Relaxed structures from a DFT study of N on O's site next to Sr on Hf's site in HfO2 (Pca21)

They can include metastable forms and reference structures, such as a clean host or a free molecule. Learned potentials proposed many of the starting structures, and made any amorphous part.

A periodic cell (Hf47NO95Sr, charge -1), relaxed in DD-r2SCAN (21.2% exact exchange):
144
Lattice="-5.2256 -10.0338 5.043 -5.2256 5.0169 -10.086 5.2256 -5.0169 -10.086" pbc="T T T"
Hf -0.105 -1.142 -17.8
O -1.524 -4.945 -16.492
O -1.337 0.008 -16.301
O -3.259 -2.931 -15.844
N -0.815 -1.35 -15.829
Sr -0.005 -3.591 -15.151
Hf -2.463 -6.184 -15.121
Hf -2.687 -1.25 -14.957
O -3.909 -5.228 -13.872
O -1.375 -4.897 -13.794
O -3.918 -0.112 -13.8
O -1.309 0.279 -13.805
O -4.456 -2.773 -13.417
O -4.53 -7.883 -13.336
O -1.904 -7.209 -13.32
O -1.894 -2.2 -13.293
O 0.728 -2.803 -12.986
Hf -2.767 -8.863 -12.615
Hf -5.408 -6.221 -12.592
Hf -0.175 -6.15 -12.628
Hf -2.802 -3.909 -12.603
Hf 2.413 -3.842 -12.583
Hf -0.204 -1.128 -12.564
Hf -2.79 1.213 -12.578
O -3.953 -10.159 -11.425
O -1.357 -9.816 -11.364
O -4.016 -5.218 -11.343
O 1.21 -5.222 -11.306
O -1.392 -4.804 -11.314
O 3.833 -4.816 -11.336
O -4.014 -0.193 -11.344
O -1.418 0.21 -11.303
O -3.312 -7.867 -10.773
O -5.947 -7.263 -10.804
O -0.694 -7.161 -10.778
O -3.316 -2.862 -10.791
O -5.921 -2.172 -10.823
O -3.317 2.169 -10.766
O -0.693 -2.112 -10.71
O 1.964 -2.911 -10.649
Hf -2.414 -11.18 -10.11
Hf -5.039 -8.94 -10.051
Hf 0.171 -8.858 -10.103
Hf -2.436 -6.192 -10.071
Hf 2.771 -6.18 -10.082
Hf -5.051 -3.84 -10.065
Hf 0.16 -3.837 -10.088
Hf -2.464 -1.168 -10.062
Hf -5.065 1.16 -10.094
O -3.852 -0.178 -8.855
O -6.449 0.188 -8.858
O -3.835 -10.238 -8.827
O -1.216 -9.805 -8.821
O -3.825 -5.206 -8.822
O 1.385 -5.221 -8.794
O -6.431 -4.836 -8.838
O -1.216 -4.812 -8.808
O 3.988 -4.775 -8.812
O -1.221 0.189 -8.808
O -1.915 -12.19 -8.29
O -4.531 -7.886 -8.267
O 0.687 -7.873 -8.273
O 3.332 -7.185 -8.293
O -4.528 -2.861 -8.256
O -7.124 -2.185 -8.317
O -4.549 2.131 -8.253
O -1.929 -7.16 -8.246
O -7.159 -7.123 -8.235
O 0.691 -2.883 -8.211
O -1.926 -2.15 -8.24
Hf -0.19 -11.207 -7.581
Hf -2.786 -8.865 -7.557
Hf 2.428 -8.889 -7.614
Hf -5.381 -6.182 -7.567
Hf -0.178 -6.182 -7.562
Hf -7.999 -3.846 -7.577
Hf 2.386 -3.837 -7.56
Hf -2.785 -3.839 -7.54
Hf -0.185 -1.155 -7.546
Hf -5.385 -1.144 -7.532
Hf -2.777 1.161 -7.549
O -3.896 -0.285 -6.374
O -4.015 -10.22 -6.29
O 1.157 -10.226 -6.32
O -1.423 -9.845 -6.301
O -9.227 -5.205 -6.33
O -4.005 -5.216 -6.302
O 1.188 -5.213 -6.269
O -6.603 -4.814 -6.318
O -1.399 -4.826 -6.295
O -1.348 0.234 -6.295
O -3.194 2.281 -5.882
O -5.907 -7.179 -5.767
O -8.54 -2.864 -5.768
O -0.705 -12.177 -5.749
O -3.308 -7.881 -5.738
O -0.683 -7.179 -5.75
O -3.287 -2.89 -5.697
O 1.931 -2.902 -5.729
O -5.917 -2.159 -5.734
O -0.706 -2.129 -5.738
Hf 0.172 -13.864 -5.076
Hf 0.14 -8.902 -5.058
Hf -7.637 -6.181 -5.063
Hf -2.458 -11.209 -5.025
Hf -5.066 -8.866 -5.021
Hf -2.448 -6.187 -5.041
Hf -5.053 -3.837 -5.032
Hf 0.127 -3.809 -5.025
Hf -2.493 -1.114 -5.034
O -3.843 -10.24 -3.773
O -1.231 -9.841 -3.772
O -9.038 -5.196 -3.842
O -3.835 -5.226 -3.785
O -6.438 -4.832 -3.794
O -1.246 -4.819 -3.784
O -1.223 0.205 -3.786
O -3.821 -0.217 -3.714
O -7.108 -7.183 -3.275
O -1.939 -12.183 -3.187
O -4.515 -7.889 -3.216
O -1.905 -7.189 -3.232
O -4.542 -2.87 -3.204
O 0.694 -2.811 -3.232
O -1.912 -2.157 -3.204
Hf -2.778 -8.882 -2.509
Hf -5.383 -6.186 -2.526
Hf -0.194 -6.172 -2.514
Hf -2.794 -3.836 -2.528
Hf -0.186 -1.142 -2.522
O -3.989 -10.248 -1.259
O -1.385 -9.869 -1.252
O -3.986 -5.207 -1.273
O -1.39 -4.817 -1.273
O -3.29 -7.895 -0.709
O -5.851 -7.125 -0.683
O -3.298 -2.865 -0.691
O -0.685 -2.128 -0.679
Hf -2.44 -11.215 0.01
Hf -5.054 -8.86 0.003
Hf -2.439 -6.194 -0.006
O -3.825 -10.21 1.242
O -3.843 -5.229 1.239
O -4.529 -7.879 1.827

A periodic cell (Hf47NO95Sr, charge +1), relaxed in r2SCAN:
144
Lattice="-5.2462 -10.0603 5.0588 -5.2462 5.0301 -10.1176 5.2462 -5.0301 -10.1176" pbc="T T T"
Sr -0.08 -1.245 -17.646
O -1.327 -4.825 -16.465
O -1.398 0.364 -16.39
O -2.747 -2.757 -15.773
Hf -2.421 -6.217 -15.181
Hf -2.55 -0.737 -15.186
Hf 0.248 -4.037 -15.115
N -1.459 -2.538 -15.083
O -3.845 -5.255 -13.899
O -1.213 -4.898 -13.861
O -1.201 0.203 -13.876
O -3.875 -0.113 -13.847
O -1.862 -2.298 -13.696
O -1.923 -7.211 -13.366
O 0.701 -2.853 -13.397
O -4.476 -2.847 -13.385
O -4.573 -7.901 -13.313
Hf -2.771 -8.885 -12.614
Hf -0.169 -6.264 -12.596
Hf -5.424 -6.234 -12.605
Hf -2.824 -3.965 -12.615
Hf 2.463 -3.85 -12.629
Hf -0.083 -1.129 -12.626
Hf -2.796 1.253 -12.577
O -1.352 -9.846 -11.362
O -4.036 -5.202 -11.381
O 1.205 -5.201 -11.389
O -1.42 -4.864 -11.358
O 3.849 -4.832 -11.417
O -4.018 -0.197 -11.383
O -1.394 0.176 -11.393
O -3.884 -10.122 -11.234
O -0.742 -2.226 -10.966
O -3.333 -2.859 -10.888
O -3.333 -7.794 -10.831
O -0.697 -7.2 -10.782
O -5.927 -7.131 -10.767
O 1.911 -2.85 -10.835
O -5.947 -2.178 -10.83
O -3.316 2.187 -10.827
Hf -2.457 -11.211 -10.111
Hf 0.183 -8.905 -10.099
Hf -5.025 -8.822 -10.09
Hf -2.449 -6.186 -10.075
Hf 2.798 -6.2 -10.109
Hf -5.098 -3.866 -10.104
Hf 0.152 -3.87 -10.127
Hf -2.452 -1.192 -10.138
Hf -5.082 1.159 -10.144
O 1.344 -5.257 -8.858
O -3.849 -5.232 -8.851
O 3.876 -4.693 -8.94
O -3.835 -0.363 -8.866
O -6.479 0.136 -8.892
O -1.226 0.193 -8.876
O -3.829 -10.249 -8.784
O -1.222 -9.87 -8.829
O -6.481 -4.825 -8.848
O -1.224 -4.821 -8.838
O 3.218 -7.297 -8.428
O 0.715 -2.835 -8.352
O -4.495 1.899 -8.404
O -1.923 -12.216 -8.268
O -4.527 -7.885 -8.255
O -7.166 -7.171 -8.284
O -1.916 -7.185 -8.261
O -4.549 -2.921 -8.278
O -7.162 -2.179 -8.302
O -1.89 -2.198 -8.339
O 0.696 -7.948 -8.214
Hf 2.52 -8.961 -7.684
Hf 2.448 -3.836 -7.655
Hf -0.165 -11.232 -7.552
Hf -2.77 -8.879 -7.557
Hf -5.416 -6.178 -7.586
Hf -0.164 -6.216 -7.606
Hf -8.06 -3.851 -7.587
Hf -2.782 -3.869 -7.583
Hf -5.392 -1.204 -7.619
Hf -0.17 -1.152 -7.616
Hf -2.815 1.135 -7.636
O -4.027 -10.249 -6.29
O 1.244 -10.104 -6.295
O -1.413 -9.87 -6.289
O -9.275 -5.214 -6.326
O -4.015 -5.247 -6.317
O 1.185 -5.163 -6.347
O -1.4 -4.859 -6.313
O -6.646 -4.808 -6.316
O -3.964 -0.263 -6.329
O -1.399 0.2 -6.328
O -5.935 -7.189 -5.775
O -3.298 -2.894 -5.765
O -8.597 -2.796 -5.813
O -5.924 -2.157 -5.756
O -0.705 -2.156 -5.815
O -3.553 2.254 -5.841
O -0.688 -12.196 -5.725
O -3.274 -7.907 -5.731
O -0.554 -7.199 -5.735
O 1.916 -2.878 -5.721
Hf -5.058 -3.871 -5.062
Hf -2.427 -1.193 -5.077
Hf 0.162 -13.927 -5.022
Hf -2.462 -11.245 -5.036
Hf -5.073 -8.858 -5.047
Hf 0.107 -8.936 -4.977
Hf -7.685 -6.166 -5.047
Hf -2.429 -6.197 -5.043
Hf 0.119 -3.794 -5.035
O -8.97 -5.087 -3.857
O -3.845 -10.24 -3.791
O -1.214 -9.865 -3.773
O -3.805 -5.238 -3.791
O -6.405 -4.855 -3.781
O -1.204 -4.851 -3.787
O -3.839 -0.224 -3.786
O -1.243 0.199 -3.811
O -1.908 -2.187 -3.277
O -1.957 -12.154 -3.178
O -4.554 -7.896 -3.234
O -7.193 -7.19 -3.229
O -1.891 -7.227 -3.245
O -4.545 -2.88 -3.247
O 0.693 -2.829 -3.229
Hf -2.808 -8.893 -2.516
Hf -5.42 -6.207 -2.516
Hf -0.173 -6.212 -2.513
Hf -2.793 -3.858 -2.525
Hf -0.18 -1.142 -2.524
O -4.036 -10.269 -1.267
O -1.418 -9.845 -1.255
O -4.026 -5.247 -1.255
O -1.425 -4.87 -1.283
O -3.353 -7.905 -0.722
O -6.017 -7.22 -0.712
O -3.363 -2.857 -0.748
O -0.708 -2.171 -0.737
Hf -2.469 -11.223 0.005
Hf -5.096 -8.896 -0.006
Hf -2.462 -6.229 -0.02
O -3.858 -10.241 1.26
O -3.848 -5.268 1.262
O -4.567 -7.886 1.813

A periodic cell (Hf47NO95Sr, net moment 1 μB), relaxed in r2SCAN:
144
Lattice="-5.2462 -10.0603 5.0588 -5.2462 5.0301 -10.1176 5.2462 -5.0301 -10.1176" pbc="T T T"
Hf -0.073 -1.122 -17.928
O -1.532 -4.959 -16.546
O -1.324 0.016 -16.429
N -1.122 -1.312 -16.046
O -3.272 -2.968 -15.937
Hf -2.471 -6.208 -15.176
Sr -0.013 -3.612 -15.197
Hf -2.884 -1.386 -14.796
O -3.926 -5.221 -13.911
O -1.33 0.183 -13.907
O -1.372 -4.932 -13.83
O -3.987 -0.063 -13.803
O -4.358 -2.662 -13.57
O -4.553 -7.904 -13.375
O -1.926 -7.244 -13.353
O -1.824 -2.275 -13.318
O 0.752 -2.795 -13.045
Hf -0.17 -6.181 -12.664
Hf -2.786 -8.886 -12.642
Hf -5.437 -6.236 -12.644
Hf -2.8 -3.963 -12.62
Hf 2.423 -3.859 -12.628
Hf -0.179 -1.128 -12.578
Hf -2.797 1.234 -12.618
O -4.052 -10.233 -11.417
O -1.396 -9.855 -11.392
O -4.036 -5.247 -11.374
O 3.843 -4.824 -11.377
O -4.03 -0.202 -11.369
O -1.42 0.217 -11.354
O 1.209 -5.239 -11.336
O -1.396 -4.823 -11.338
O -5.98 -7.29 -10.854
O -5.945 -2.191 -10.871
O -3.324 -7.902 -10.792
O -0.702 -7.192 -10.816
O -3.332 -2.87 -10.846
O -3.322 2.177 -10.814
O 1.969 -2.915 -10.684
O -0.69 -2.119 -10.734
Hf -2.428 -11.225 -10.13
Hf -5.048 -8.895 -10.054
Hf 0.169 -8.887 -10.135
Hf -2.43 -6.213 -10.087
Hf 2.783 -6.194 -10.12
Hf -5.069 -3.852 -10.092
Hf 0.165 -3.849 -10.111
Hf -2.474 -1.17 -10.099
Hf -5.079 1.163 -10.128
O -6.453 -4.852 -8.864
O 4.012 -4.785 -8.868
O -3.858 -0.18 -8.877
O -6.463 0.184 -8.889
O -3.86 -10.269 -8.848
O -1.22 -9.833 -8.844
O -3.833 -5.225 -8.845
O 1.401 -5.238 -8.807
O -1.21 -4.832 -8.829
O -1.221 0.193 -8.844
O -1.919 -12.228 -8.316
O -4.551 -7.91 -8.281
O 0.693 -7.897 -8.306
O -7.161 -7.169 -8.289
O -1.932 -7.185 -8.267
O 3.367 -7.209 -8.317
O -4.546 -2.87 -8.286
O -7.152 -2.195 -8.348
O -1.937 -2.157 -8.273
O -4.553 2.142 -8.297
O 0.686 -2.891 -8.233
Hf 2.442 -8.92 -7.662
Hf -0.19 -11.246 -7.616
Hf -2.784 -8.893 -7.577
Hf -5.398 -6.181 -7.588
Hf -0.159 -6.2 -7.573
Hf -8.031 -3.855 -7.604
Hf -2.791 -3.847 -7.561
Hf 2.377 -3.839 -7.574
Hf -0.192 -1.151 -7.576
Hf -5.403 -1.149 -7.557
Hf -2.787 1.161 -7.577
O -3.921 -0.284 -6.389
O 1.164 -10.28 -6.345
O -4.02 -10.245 -6.296
O -1.424 -9.872 -6.32
O -9.264 -5.222 -6.346
O -4.02 -5.231 -6.318
O 1.199 -5.234 -6.253
O -6.628 -4.827 -6.34
O -1.404 -4.838 -6.311
O -1.361 0.239 -6.318
O -3.229 2.289 -5.905
O -0.707 -12.207 -5.768
O -3.313 -7.9 -5.757
O -5.926 -7.197 -5.792
O -0.676 -7.205 -5.769
O -8.568 -2.873 -5.788
O 1.926 -2.894 -5.753
O -0.718 -2.128 -5.764
O -3.301 -2.896 -5.716
O -5.943 -2.167 -5.749
Hf 0.173 -13.89 -5.108
Hf 0.139 -8.95 -5.109
Hf -7.654 -6.198 -5.083
Hf -2.454 -6.201 -5.06
Hf -2.507 -1.114 -5.054
Hf -2.467 -11.244 -5.039
Hf -5.078 -8.881 -5.034
Hf -5.071 -3.85 -5.049
Hf 0.118 -3.802 -5.048
O -9.052 -5.199 -3.852
O -3.85 -10.268 -3.779
O -1.22 -9.853 -3.782
O -3.848 -5.249 -3.794
O -6.459 -4.842 -3.801
O -1.266 -4.818 -3.792
O -1.228 0.208 -3.803
O -3.84 -0.219 -3.724
O -7.135 -7.206 -3.291
O -1.95 -12.214 -3.198
O -4.527 -7.905 -3.229
O -1.888 -7.221 -3.247
O -4.565 -2.881 -3.216
O 0.703 -2.793 -3.246
O -1.926 -2.159 -3.209
Hf -2.791 -8.906 -2.518
Hf -5.41 -6.203 -2.535
Hf -0.23 -6.163 -2.506
Hf -2.814 -3.841 -2.539
Hf -0.19 -1.138 -2.531
O -4.013 -10.273 -1.262
O -1.394 -9.897 -1.255
O -4.017 -5.22 -1.275
O -1.404 -4.829 -1.274
O -3.305 -7.913 -0.716
O -5.882 -7.151 -0.685
O -3.311 -2.874 -0.689
O -0.681 -2.13 -0.672
Hf -2.461 -11.234 0.004
Hf -5.077 -8.885 -0.002
Hf -2.453 -6.218 -0.005
O -3.832 -10.236 1.248
O -3.858 -5.255 1.239
O -4.547 -7.905 1.832

A periodic cell (Hf47NO95Sr, charge -1), relaxed in r2SCAN:
144
Lattice="-5.2462 -10.0603 5.0588 -5.2462 5.0301 -10.1176 5.2462 -5.0301 -10.1176" pbc="T T T"
Hf -0.109 -1.144 -17.858
O -1.534 -4.959 -16.542
O -1.347 0.02 -16.349
O -3.271 -2.941 -15.893
N -0.821 -1.359 -15.88
Hf -2.474 -6.202 -15.17
Sr -0.004 -3.6 -15.201
Hf -2.699 -1.258 -15.005
O -3.921 -5.245 -13.914
O -1.377 -4.908 -13.835
O -3.928 -0.112 -13.841
O -1.308 0.284 -13.843
O -4.476 -2.782 -13.457
O -4.549 -7.904 -13.377
O -1.914 -7.229 -13.36
O -1.904 -2.207 -13.333
O 0.731 -2.807 -13.028
Hf -2.779 -8.889 -12.657
Hf -0.177 -6.168 -12.67
Hf -5.43 -6.239 -12.633
Hf -2.815 -3.922 -12.644
Hf 2.421 -3.851 -12.625
Hf -0.207 -1.129 -12.604
Hf -2.8 1.217 -12.62
O -3.971 -10.188 -11.459
O -1.365 -9.84 -11.397
O -4.036 -5.233 -11.378
O 3.843 -4.826 -11.371
O -4.034 -0.196 -11.378
O 1.21 -5.238 -11.341
O -1.401 -4.816 -11.348
O -1.429 0.211 -11.335
O -5.942 -2.178 -10.857
O -3.322 -7.887 -10.807
O -5.966 -7.282 -10.836
O -0.695 -7.18 -10.81
O -3.326 -2.869 -10.824
O -3.328 2.175 -10.798
O 1.971 -2.917 -10.683
O -0.695 -2.12 -10.744
Hf -2.423 -11.21 -10.144
Hf -5.057 -8.964 -10.083
Hf 0.173 -8.882 -10.136
Hf -2.445 -6.209 -10.105
Hf 2.783 -6.196 -10.117
Hf -5.07 -3.85 -10.099
Hf 0.16 -3.849 -10.122
Hf -2.474 -1.172 -10.095
Hf -5.085 1.164 -10.129
O -3.845 -10.266 -8.852
O -6.452 -4.847 -8.864
O -3.862 -0.178 -8.881
O -6.469 0.19 -8.884
O -1.216 -9.829 -8.846
O -3.835 -5.221 -8.847
O 1.393 -5.238 -8.821
O -1.216 -4.822 -8.833
O 4.005 -4.784 -8.84
O -1.221 0.192 -8.833
O -1.924 -12.223 -8.316
O -4.55 -7.905 -8.291
O 0.689 -7.894 -8.297
O -1.938 -7.18 -8.272
O 3.343 -7.205 -8.321
O -7.189 -7.142 -8.26
O -4.548 -2.867 -8.281
O -7.154 -2.192 -8.342
O -1.935 -2.155 -8.265
O -4.569 2.138 -8.275
O 0.692 -2.89 -8.238
Hf -0.192 -11.237 -7.607
Hf -2.797 -8.888 -7.583
Hf 2.438 -8.912 -7.641
Hf -5.402 -6.197 -7.594
Hf -0.179 -6.199 -7.588
Hf -8.031 -3.856 -7.603
Hf -2.797 -3.85 -7.565
Hf 2.391 -3.845 -7.587
Hf -0.187 -1.157 -7.572
Hf -5.406 -1.146 -7.557
Hf -2.788 1.165 -7.576
O -3.915 -0.288 -6.392
O 1.158 -10.257 -6.338
O -4.035 -10.248 -6.307
O -1.433 -9.869 -6.318
O -9.268 -5.221 -6.349
O -4.025 -5.231 -6.32
O 1.189 -5.23 -6.287
O -6.633 -4.824 -6.336
O -1.409 -4.837 -6.313
O -1.357 0.236 -6.313
O -3.203 2.286 -5.9
O -0.707 -12.211 -5.767
O -3.319 -7.901 -5.755
O -5.928 -7.198 -5.785
O -0.684 -7.199 -5.767
O -8.572 -2.872 -5.785
O -0.707 -2.136 -5.756
O -3.298 -2.897 -5.714
O 1.941 -2.909 -5.748
O -5.938 -2.164 -5.749
Hf 0.173 -13.902 -5.094
Hf 0.139 -8.927 -5.076
Hf -7.666 -6.197 -5.081
Hf -2.457 -6.204 -5.059
Hf -5.072 -3.846 -5.051
Hf -2.503 -1.116 -5.053
Hf -2.467 -11.239 -5.043
Hf -5.085 -8.888 -5.039
Hf 0.129 -3.82 -5.043
O -9.07 -5.212 -3.852
O -3.854 -10.269 -3.782
O -1.232 -9.865 -3.781
O -3.845 -5.242 -3.795
O -6.459 -4.843 -3.804
O -1.246 -4.829 -3.794
O -1.225 0.208 -3.797
O -3.834 -0.217 -3.726
O -7.137 -7.202 -3.284
O -1.947 -12.215 -3.196
O -4.534 -7.909 -3.226
O -1.915 -7.208 -3.241
O -4.562 -2.877 -3.213
O 0.695 -2.816 -3.242
O -1.923 -2.163 -3.212
Hf -2.789 -8.905 -2.52
Hf -5.404 -6.203 -2.536
Hf -0.194 -6.188 -2.525
Hf -2.805 -3.846 -2.538
Hf -0.188 -1.145 -2.533
O -4.009 -10.277 -1.261
O -1.394 -9.893 -1.254
O -4.005 -5.223 -1.274
O -1.399 -4.828 -1.275
O -3.302 -7.915 -0.711
O -5.873 -7.145 -0.685
O -3.31 -2.872 -0.693
O -0.687 -2.134 -0.682
Hf -2.448 -11.244 0.008
Hf -5.072 -8.884 0
Hf -2.447 -6.211 -0.008
O -3.836 -10.238 1.247
O -3.853 -5.245 1.245
O -4.549 -7.899 1.833
